Computed values

Task: estimate the r²SCAN result for In7N6As (P1).
Answer: cell parameter a 3.609 Å, b lattice parameter 8.127 Å and unit-cell parameter c 8.949 Å

Task: estimate the r²SCAN result for Sr6SSe3Te2 (C2/m).
Answer: formation energy from the elements -2.25 eV/atom

Q: What does r²SCAN give for TiSi3TaC5 (P3m1)?
A: The cell parameter a is 3.186 Å and the unit-cell parameter c is 13.27 Å.

Q: What does optB88-vdW give for a neutral vacant Sr site (VSr) (4-fold site) in Sr6ZnBi2 (P31m) (simulation box of 27 atoms) (remark: doubtful: the average over energy may be far from the value at the Fermi level itself, and can even change the other way)?
A: The density of states within about 0.4 eV of the Fermi energy is 0.501 states/eV per atom.

Q: What does SevenNet-l3i5 (machine-learned potential) give for Ta on the Ti site (TaTi) (next to 6 Al and 8 Ti) in Ti3Al2 (R-3m) (1-in-21 replacement)?
A: The ΔE_sub is 0.10 eV.

Q: What does HSE06 give for Ba2FeNbO6 (Fm-3m) (remark: not the ground state)?
A: The total magnetic moment per atom is 0.50 Bohr magnetons per atom.

Q: What does MS1 give for Mg substituting for Si (site 2 of 3) in orthorhombic BaSi2 (Pnma) (1 in 16)?
A: The theoretical widest gap in the density of states around EF is 0.701 eV and the theoretical HOMO-LUMO energy gap ΔEHL is 0.701 eV.
Measurements on undoped BaSi2 (orthorhombic BaSi2 type, Pnma) find a band gap of 1.3 eV (300 K, indirect).

Task: estimate the r²SCAN result for P on the As site (PAs) (next to 2 Si) in Ba3Si2As4 (C2/c) (1-in-16 replacement).
Answer: theoretical widest gap in the density of states around EF 1.042 eV and theoretical HOMO-LUMO energy gap ΔEHL 1.042 eV

Task: estimate the HSE06 result for YScTa2O8 (P2).
Answer: cell volume per atom 12.2 Å³/atom

Task: estimate the PBEsol result for the (100) surface of YNbAsO (P4/nmm) (9.8 Å film).
Answer: density of states within about 0.2 eV of the Fermi energy 0.455 states/eV per atom

Q: What does optPBE-vdW give for Au5In6Sb4 (P1)?
A: The density of states within about 0.4 eV of the Fermi energy is 0.396 states/eV per atom.

Q: What does HSE06 give for Hf3ZrCo4Ni4In4 (P-43m)?
A: The density of states within about 0.4 eV of the Fermi energy is 0.146 states/eV per atom, the spin polarization around the Fermi energy is 80.83 %, the maximum local spin moment is 1.790 μ_B and the HfCoNiIn–ZrCoNiIn mixing energy (F-43m endmembers as reference) is 0.052 meV per atom.